With rev-vdW-DF2 on r²SCAN+rVV10 geometries, we obtain for one Ne atom in OH-containing amorphous SiO2 (OH/Si molar ratio 1/6, cell composition Si36O75H6) (diffusion bottleneck of a single cell, in an Si7O7 ring, centered 2.1 Å from the closest atom of the guest-free glass, closest contact d(Ne–O) = 2.34 Å) (remark: not checked against measurements; the glass is a bond-switching model) a gas permeation barrier, taken as the maximum insertion energy along the easiest path through the glass with respect to the free gas of 0.52 eV and a diffusion barrier (highest point on the lowest-barrier path through the glass, relative to the lowest-energy site) of 0.63 eV. With r²SCAN+rVV10, we obtain for one Ar atom in non-crystalline SiO2 of normal mass density from a bond-switching simulation (remark: this method missed its lab check on average over such films; the glass is a bond-switching model) a median activation energy of permeability for 5 model cells (peak of the lowest-barrier path across the glass, gas-phase reference) of 0.93 eV, a permeation activation energy EP including zero-point energy (highest point of the easiest path across the glass, gas-phase reference, 5-cell median) of 0.95 eV, a migration barrier from the lowest-energy site to the highest saddle point on the most favorable path through the glass, median across 5 simulation cells of 1.13 eV and an E_top − E_site for diffusion, ZPE included (highest point of the easiest path through the glass above the lowest-energy site, 5-cell median) of 1.14 eV. Calculations on one triplet O2 molecule in porous organosilicate glass (SiCOH) with two methyl groups to three Si (modelled as Si27C18O45H54) (at one cell's bottleneck, centred 2.62 Å from the nearest atom of the undisturbed glass, closest contact O to H 2.75 Å) with r²SCAN+rVV10 (remark: not checked against measurements; the glass is a bond-switching model; the search can miss sites where the gas takes an electron or reacts; a lower path may be missing; the top is approximate, as no saddle converged) yield a gas permeation barrier, taken as the maximum insertion energy along the easiest path through the glass with respect to the free gas of -0.18 eV, a diffusion barrier (highest point on the lowest-barrier path through the glass, relative to the lowest-energy site) of 0.04 eV and a zero-point energy correction to the permeation barrier of 0.01 eV. With r²SCAN+rVV10, we obtain for one CO molecule in organosilicate glass (SiCOH) with CH3/Si = 1 (Si22C22O33H66 model) (at the bottleneck of one simulation cell, centered 1.75 Å from the nearest atom of the unperturbed glass, shortest guest–host contact C···H 2.43 Å) (remark: not checked against measurements; the glass is a bond-switching model; what the saddle joins is unconfirmed; the top is approximate, as no saddle converged) a gas permeation barrier, taken as the maximum insertion energy along the easiest path through the glass with respect to the free gas of 0.05 eV, a diffusion barrier (highest point on the lowest-barrier path through the glass, relative to the lowest-energy site) of 0.26 eV and a zero-point energy correction to the permeation barrier of 0.03 eV.